Computed values

Cs₂NaAlI₆ (cesium sodium aluminum iodide) (No. 164) | PET-OMat-S (machine-learned potential) | atomic volume 47.3 Å3/atom
PbHgTe2 (C2/m) | LDA (VWN)+SOC | computed electronic band gap 0.00 eV
ScZr₇ intermetallic (No. 71) | PBEsol | atomic volume 22.5 Å3/atom
BiNi₂GaO₆ (bismuth nickel gallium oxide) (No. 146), biaxial ε_∥ = -1.2%, (112̄0) plane | HSE06 | computed electronic band gap 1.07 eV
V₅Pd intermetallic (No. 12), biaxial ε_∥ = -0.75%, (001) plane | MEAM (force field) (remark: doubtful: it relaxed to a cell whose proportions differ from the given one's by over 8%) | energy relative to the unstrained structure 1.152 meV atom⁻¹ | mean biaxial stress (tension positive) -1.766 GPa
LiZn₂GaO₄ (lithium zinc gallium oxide) (No. 121) | PBEsol | lattice parameter a 4.518 angstrom | lattice constant c 8.870 angstrom | calculated density 4.979 g/cm³ | mean nearest-neighbour (NN) spacing 1.903 angstrom
Hf₂VPt intermetallic (No. 123) | r2SCAN | DOS within ~0.2 eV of E_F 1.006 states/eV per atom | average electron speed at the Fermi level 3.688 10⁵ m/s | polycrystalline Poisson's ratio ν (Hill average) 0.345 | polycrystalline P-wave velocity 4.147 km s⁻¹ | transverse sound velocity v_t of the polycrystalline aggregate 2.019 km s⁻¹ | Debye temperature from elastic wave velocities 259.3 K
HfTiZr₂Te₈ (hafnium titanium zirconium telluride) (No. 5) | optB88-vdW | DOS within ~0.4 eV of E_F 0.409 states/eV per atom
Ga₄Al₄TeSe₇ (No. 156), biaxial ε_∥ = +0.75%, (0001) plane | r2SCAN+D3(BJ) | atomic volume 25.6 Å3/atom
KMn2F7 (Cmmm) | HSE06 (remark: doubtful: it includes the strain energy of another functional's geometry) | formation energy per atom -2.74 eV atom⁻¹
Y₂Pt₅Si₂ (yttrium platinum silicide) (No. 123) | r2SCAN | lowest Γ-point phonon frequency excluding acoustic modes (imaginary reported as negative) 70.62 cm^-1
Pb₂BO₃Br (No. 150) | PBEsol | Debye temperature from elastic wave velocities 186.8 K
Co₅Ni₄ intermetallic (No. 139) | EAM (force field) | lowest Γ-point phonon frequency excluding acoustic modes (imaginary reported as negative) 163.8 cm^-1
Ti3Sn (Pm-3m), +3.38% shear strain between [110] and [001] | PBEsol (remark: doubtful) | average electron speed at the Fermi level 1.907 10⁵ m/s
thortveitite-type scandium pyrogermanate, external pressure of 3 GPa | BEEF-vdW | computed electronic band gap 4.41 eV
Ag₂PdHg₂Cl₈ (silver palladium mercury chloride) (No. 12) | rVV10 | conduction-band effective mass 1.43 m_e